Computed values

Formula, Symmetry, System, Theory, Remark, Result
α-quartz SiO2, -, "aluminum–fluorine defect pair (Al_Si–F_O), charge 0, atom: Al with 3 O at 1.68 to 1.70 Å and 1 F at 1.89 Å, part of the defect", PBEsol ΔSCF on r2SCAN geometries, "such values missed their lab check, which had only other elements", Al 2p XPS chemical shift vs. Al on the Si site (q = -1) 2.09 eV
HfZrO4, Pc, "Al on Hf's site next to C on O's site, polar orthorhombic phase, Hf and Zr in alternate (001) planes, charge +3, on the O site with 2 Hf at 2.04 to 2.13 Å and 1 Zr at 2.17 Å, atom: Al with 4 O at 1.80 to 1.93 Å, 1 C at 1.96 Å, 1 Hf at 2.89 Å and 1 Zr at 2.91 Å, part of the defect", PBEsol ΔSCF on r2SCAN geometries, "such values missed their lab check, which had only other elements", Al 2p XPS chemical shift vs. Al on the Hf site (q = -1) -0.40 eV
amorphous ZrO2 on amorphous Al2O3, -, Al atom (bonded to 5 O at 1.83 to 1.95 Å; 1.6 Å from the defect's centre; 0.1 Å into the amorphous ZrO2 from the interface) at an O vacancy (charge +2; 1.7 Å into the amorphous ZrO2 from the interface) in a stack, r2SCAN ΔSCF on HSE06 geometries, atoms' shifts narrowly missed their lab check; one small model of the interface; includes a wider rearrangement of the stack; the frozen core made Al's shifts 12% off in test molecules; includes this model's interface dipole, core-level shift (CLS) of Al 2p from its mean binding energy inside the pristine (defect-free) amorphous Al2O3 0.73 eV
alpha-Al2O3, R-3c, "Ge on Al's site next to interstitial H, charge -2, atom: Al with 1 H at 1.72 Å and 6 O at 1.90 to 2.05 Å, 1.7 Å from the defect", HSE06 ΔSCF on r2SCAN geometries, "such values missed their lab check, which had only other elements", "EB(Al 2p) − EB(Al 2p, perfect crystal) -0.60 eV"
a-Al2O3/a-SiO2 stack, -, Al atom (bonded to 1 H at 1.62 Å and 3 O at 1.71 to 1.81 Å; bonded to the added H; at the interface) at interstitial H (charge -1; 0.3 Å into the amorphous SiO2 from the interface) in a stack, HSE06 ΔSCF, atoms' shifts narrowly missed their lab check; one small model of the interface; includes a wider rearrangement of the stack; atoms move off their sites; the frozen core made Al's shifts 12% off in test molecules, core-level shift (CLS) of Al 2p from its mean binding energy inside the pristine (defect-free) amorphous Al2O3 -1.01 eV
amorphous Al2O3 on amorphous Si3N4, -, Al atom (bonded to 5 O at 1.80 to 1.91 Å; 5.3 Å into the amorphous Al2O3 from the interface) in a stack, HSE06 ΔSCF, atoms' shifts narrowly missed their lab check; one small model of the interface; the frozen core made Al's shifts 12% off in test molecules, Al 2p XPS peak shift towards higher binding energy from the average position inside the amorphous Al2O3 -0.14 eV
wurtzite GaN, P63mc, "aluminum–hydrogen defect pair (Al_Ga–H_i), charge -1, atom: Al with 1 H at 1.76 Å and 4 N at 1.92 to 1.99 Å, part of the defect", r2SCAN ΔSCF, "such values missed their lab check, which had only other elements", "Al 2p XPS chemical shift vs. Al on the Ga site (q = 0) -0.63 eV; initial-state component of the Al 2p XPS chemical shift, referenced to aluminum substituting for gallium in the 0 charge state -0.54 eV; core-hole screening contribution to the Al 2p binding-energy shift with respect to substitutional Al_Ga with charge 0 -0.09 eV"
beta-Si3N4, -, "aluminum–hydrogen defect pair (Al_Si–H_i), charge 0, atom: Al with 4 N at 1.80 to 1.92 Å, part of the defect", HSE06 ΔSCF on r2SCAN geometries, "such values missed their lab check, which had only other elements", Al 2p XPS chemical shift vs. Al on the Si site (q = -1) 0.94 eV
2H-AlN, -, "oxygen–oxygen defect pair (O_N–O_N), charge 0, atom: Al with 1 O at 1.80 Å, 2 N at 1.89 to 1.90 Å and 1 Al at 2.56 Å, 1.8 Å from the defect", PBEsol ΔSCF on r2SCAN geometries, "such values missed their lab check, which had only other elements", "EB(Al 2p) − EB(Al 2p, perfect crystal) -0.29 eV"
Al2O3 on indium-terminated (001) InP, -, Al atom (bonded to 5 O at 1.86 to 1.96 Å; 4.5 Å into the amorphous Al2O3 from the interface) in a stack, r2SCAN ΔSCF on HSE06 geometries, atoms' shifts narrowly missed their lab check; one small model of the interface; the frozen core made Al's shifts 12% off in test molecules, Al 2p XPS peak shift towards higher binding energy from the average position inside the amorphous Al2O3 0.38 eV
a-Al2O3/a-In3GaZn2O8 stack, -, Al atom (bonded to 4 O at 1.72 to 1.84 Å; 2.1 Å from the defect's centre; 1.9 Å into the amorphous Al2O3 from the interface) at an O vacancy (charge 0; 0.1 Å into the amorphous In3GaZn2O8 from the interface) in a stack, r2SCAN ΔSCF on HSE06 geometries, atoms' shifts narrowly missed their lab check; one small model of the interface; not converged with the cell's size; the frozen core made Al's shifts 12% off in test molecules, XPS binding-energy shift of Al 2p from the same atom's defect-free value 0.46 eV
amorphous HfO2 between Ti3AlC(001) electrodes, -, Al atom (bonded to 8 Ti at 2.65 to 2.92 Å; in the electrode's outer plane) in a stack, LAK ΔSCF on r2SCAN geometries, atoms' shifts narrowly missed their lab check; one small model of the interface; the stack's own moments are left out; the frozen core made Al's shifts 12% off in test molecules, XPS binding-energy shift of Al 2p referenced to the average line in the electrode's interior -0.45 eV
monoclinic Ga2O3, -, "aluminum–hydrogen defect pair (Al_Ga–H_i), charge +1, on the Ga site with 6 O at 1.94 to 2.08 Å, atom: Al with 6 O at 1.87 to 1.98 Å, part of the defect", PBEsol ΔSCF on r2SCAN geometries, "such values missed their lab check, which had only other elements", Al 2p XPS chemical shift vs. Al on the Ga site (q = 0) 0.35 eV
Al2O3 film on the GaN(0001) substrate, -, Al atom (bonded to 1 H at 1.80 Å and 5 O at 1.87 to 2.03 Å; bonded to the added H; 4.2 Å into the amorphous Al2O3 from the interface at the N face (000-1) of GaN) at interstitial H (charge -1; 5.0 Å into the amorphous Al2O3 from the interface at the N face (000-1) of GaN) in a stack, PBEsol ΔSCF on HSE06 geometries, atoms' shifts narrowly missed their lab check; one small model of the interface; the glass has partly ordered; the frozen core made Al's shifts 12% off in test molecules, "core-level shift (CLS) of Al 2p from its mean binding energy inside the pristine (defect-free) amorphous Al2O3 -0.27 eV; aluminum 2p chemical shift excluding final-state screening, referred to the average photoemission line inside the amorphous Al2O3 film without the defect 0.00 eV; total minus initial-state Al 2p BE shift, both measured from the mean line inside the amorphous Al2O3 with the defect absent -0.27 eV"
a-HfO2/a-Al2O3 stack, -, Al atom (bonded to 4 O at 1.82 to 2.01 Å; 1.6 Å from the defect's centre; 1.9 Å into the amorphous Al2O3 from the interface) at an O vacancy (charge 0; 0.3 Å into the amorphous Al2O3 from the interface) in a stack, r2SCAN ΔSCF on HSE06 geometries, atoms' shifts narrowly missed their lab check; one small model of the interface; the frozen core made Al's shifts 12% off in test molecules, XPS binding-energy shift of Al 2p from the same atom's defect-free value -0.75 eV
"metal-insulator-metal stack (amorphous Al2O3, TiN(001) electrodes, O excess of 5.2 atoms/nm²)", -, Al atom (bonded to 4 O at 1.72 to 1.92 Å; 2.7 Å from the defect's centre; 5.3 Å into the amorphous Al2O3 from the electrode's outer plane) at an O vacancy (3.8 Å into the amorphous Al2O3 from the electrode's outer plane) in a stack, LAK ΔSCF on r2SCAN geometries, "atoms' shifts narrowly missed their lab check; one small model of the interface; the stack has a lower, rebuilt form; the shift's zero is unsure by a few tenths of an eV; the frozen core made Al's shifts 12% off in test molecules", Al 2p XPS chemical shift from the mean binding energy 3–5.5 Å from the metal electrode in defect-free amorphous Al2O3 0.81 eV
Al2O3 layer on the 4H-SiC(0001) surface, -, Al atom (bonded to 3 O at 1.80 to 1.88 Å and 1 C at 1.99 Å; 3.1 Å from the defect's centre; 0.9 Å into the amorphous Al2O3 from the interface at the C face (000-1) of 4H-SiC) at a C dangling bond (backed by three Si) (charge 0; spin moment 1 μB; 1.1 Å into the 4H-SiC from the interface at the C face (000-1) of 4H-SiC) in a stack, r2SCAN ΔSCF on HSE06 geometries, atoms' shifts narrowly missed their lab check; one small model of the interface; the mean of any spin-split line; the frozen core made Al's shifts 12% off in test molecules, core-level shift (CLS) of Al 2p from its mean binding energy inside the pristine (defect-free) amorphous Al2O3 -0.44 eV
epitaxial Al0.5Ga0.5N constrained to the in-plane lattice of its GaN(0001) substrate, -, Al atom (bonded to 4 N at 1.89 to 1.91 Å; 6.0 Å into the Al0.5Ga0.5N from the interface at the N face (000-1) of GaN) in a stack, HSE06 ΔSCF, atoms' shifts narrowly missed their lab check; one small model of the interface; the alloy is an ordered stand-in; the frozen core made Al's shifts 12% off in test molecules, Al 2p core-level shift with respect to the mean binding energy in the Al0.5Ga0.5N interior -0.01 eV
epitaxial Al0.25Ga0.75As constrained to the in-plane lattice of its GaAs(001) substrate, -, Al atom (bonded to 4 As at 2.45 Å; 6.4 Å into the Al0.25Ga0.75As from the interface) in a stack, PBEsol ΔSCF on HSE06 geometries, atoms' shifts narrowly missed their lab check; one small model of the interface; the alloy is an ordered stand-in; the frozen core made Al's shifts 12% off in test molecules, "Al 2p core-level shift with respect to the mean binding energy in the Al0.25Ga0.75As interior 0.00 eV; Al 2p core-level shift in the initial-state approximation, referenced to the mean line inside the Al0.25Ga0.75As 0.00 eV; total minus initial-state Al 2p core-level shift (both relative to the mean line inside the Al0.25Ga0.75As) 0.00 eV"
a-Al2O3/a-InGaZnO4 stack, -, Al atom (bonded to 5 O at 1.81 to 2.02 Å; 4.7 Å into the amorphous Al2O3 from the interface) in a stack, HSE06 ΔSCF, atoms' shifts narrowly missed their lab check; one small model of the interface; the frozen core made Al's shifts 12% off in test molecules, Al 2p XPS peak shift towards higher binding energy from the average position inside the amorphous Al2O3 0.44 eV
amorphous Al2O3 on amorphous InGaZn4O7, -, Al atom (bonded to 4 O at 1.79 to 2.08 Å and 1 H at 1.79 Å; bonded to the added H; 0.3 Å into the amorphous InGaZn4O7 from the interface) at an O vacancy with added 2 H (charge +2; 1.2 Å into the amorphous Al2O3 from the interface) in a stack, PBEsol ΔSCF on HSE06 geometries, atoms' shifts narrowly missed their lab check; one small model of the interface; includes a wider rearrangement of the stack; the frozen core made Al's shifts 12% off in test molecules; includes this model's interface dipole, "core-level shift (CLS) of Al 2p from its mean binding energy inside the pristine (defect-free) amorphous Al2O3 0.72 eV; aluminum 2p chemical shift excluding final-state screening, referred to the average photoemission line inside the amorphous Al2O3 film without the defect 1.20 eV; total minus initial-state Al 2p BE shift, both measured from the mean line inside the amorphous Al2O3 with the defect absent -0.48 eV"
monoclinic InGaZnO4, P2/m, "aluminum–hydrogen defect pair (Al_Ga–H_i), Ga and Zn ordered in rows, charge +1, atom: Al with 5 O at 1.80 to 2.02 Å, part of the defect", PBEsol ΔSCF on r2SCAN geometries, "such values missed their lab check, which had only other elements", Al 2p XPS chemical shift vs. Al on the Ga site (q = 0) 0.61 eV
Al2O3 on Al0.25Ga0.75N(0001), -, Al atom (bonded to 4 O at 1.74 to 1.86 Å; 2.3 Å from the defect's centre; 4.1 Å into the amorphous Al2O3 from the interface at the N face (000-1) of Al0.25Ga0.75N) at an O vacancy (charge 0; 3.2 Å into the amorphous Al2O3 from the interface at the N face (000-1) of Al0.25Ga0.75N) in a stack, HSE06 ΔSCF, atoms' shifts narrowly missed their lab check; one small model of the interface; the glass has partly ordered; the frozen core made Al's shifts 12% off in test molecules, XPS binding-energy shift of Al 2p from the same atom's defect-free value -0.46 eV
"metal-insulator-metal stack (amorphous Al2O3, TaN(001) electrodes, O excess of 4.8 atoms/nm²)", -, Al atom (bonded to 6 O at 1.88 to 2.05 Å; 3.9 Å into the amorphous Al2O3 from the electrode's outer plane) in a stack, LAK ΔSCF on r2SCAN geometries, "atoms' shifts narrowly missed their lab check; one small model of the interface; the stack has a lower, rebuilt form; the shift's zero is unsure by a few tenths of an eV; the frozen core made Al's shifts 12% off in test molecules", Al 2p binding energy shift relative to the average in amorphous Al2O3 at 3 to 5.5 Å from the metal 0.26 eV